First-principles data

dangling bond of Si3≡Si• type near the Si(001)/HfO₂ interface, 0.7 Å into the Si from interface 2, the lower (001) face of Si against HfO2, total charge 0, reaction: Si-H + NH3 → Si-NH2 + H2; HSE06 (remark: one path at one site in one model; an end point may not be fully relaxed; the products have a lower arrangement; not checked against measurements); energy of the final state relative to the neutral passivated site alone and NH3 in the gas: -0.37 eV